Simulation summary

crystal	system	method	remark	⁶⁷Zn NQCC (C_Q) [MHz]	quadrupole asymmetry parameter η
amorphous InGaZnO4 of low density (4.75 g/cm³)	Zn atom (with a share of the trapped electrons; neighbours O at 1.96, 1.98 and 2.12 Å; nearest metal In at 2.58 Å; 1.74 Å from the defect) at an O vacancy (charge 0; the missing O was bonded to 1 In, 1 Ga and 1 Zn; nearest metals In at 1.5 Å, Zn at 1.7 Å, Ga at 2.7 Å, Zn at 2.9 Å and Zn at 3.5 Å)	r2SCAN	such values missed their lab check; a learned potential made the glass; includes a lasting rearrangement of the glass	15.7	0.67